Q: What does HSE06 give for RbPSe6 [Pca21]?
A: The calculated electronic band gap is 2.68 eV.

Task: estimate the HSE06 result for ThAg2P2 [P-3m1].
Answer: calculated electronic band gap 1.40 eV

Q: What does HSE06 give for RbNaAl2Br8 [R-3]?
A: The calculated electronic band gap is 5.57 eV.

Task: estimate the HSE06 result for Rb3PrAc2S6 [C2/m] (remark: 4f levels left out).
Answer: calculated electronic band gap 3.51 eV

Task: estimate the r2SCAN+rVV10 result for Rb2Ag2HgCl6 [R-3m].
Answer: calculated electronic band gap 1.40 eV

Q: What does HSE06 give for Sr2Eu(PO4)2 [R-3m]?
A: The calculated electronic band gap is 3.40 eV.

Task: estimate the HSE06 result for RbAgBe2F6 [C2/c].
Answer: calculated electronic band gap 5.30 eV

Q: What does HSE06 give for Cu2MgCr4S8 [R-3m]?
A: The calculated electronic band gap is 0.98 eV.